Computed values

[r2SCAN+rVV10] silicon (001) (clean, 2x1 reconstruction), band of the scissor of GeH2 bonded to Ge (mixed with the scissor of GeH2 bonded to two Ge; one mode per cell) at the reacting site after the step Ge2H6(g) → Ge2H5* + H* (at the two atoms of one dimer (bare Ge and bare Ge)), 2.4 nm² cell (remark: the product may have lower forms): share of the named motion in the band = 73 %
[r2SCAN+rVV10] a-InGaZnO4 terminated by OH at an areal density of 6.9 nm⁻², band of the symmetric Si-Cl stretch of Cl bonded to Si (mixed with the skeletal bend at Si bonded to Cl, two O and Si; one mode per cell) at the reacting site after the step O-H* + O-Si(SiCl3)Cl2* → (O)2Si(SiCl3)Cl* + HCl (earlier: Si2Cl6 binds at O-H and loses Cl as HCl; SiCl3 = trichlorosilyl), 1.2 nm² cell (remark: one small patch, and a learned potential made the glass; the product may have lower forms; less sure, as it couples to atoms that were held): share of the named motion in the band = 45 %
[r2SCAN+rVV10] a-SiO2 terminated by OH at an areal density of 4.1 nm⁻², band of the bend of OH bonded to Si (the higher in wavenumber of 2 such; one mode per cell) at the reacting site after the step O-H* + SiMe3(OMe) → O-SiMe2(OMe)* + CH4, 1.5 nm² cell (remark: one small patch, and a learned potential made the glass; the product may have lower forms): share of the named motion in the band = 74 %
[r2SCAN+rVV10] Mo(110) (clean), band of the wag of CH2 bonded to C and three Mo (one mode per cell) at the reacting site after the step ZnEt2 → ZnEt* + Et*, 1.1 nm² cell (remark: the product may have lower forms): share of the named motion in the band = 73 %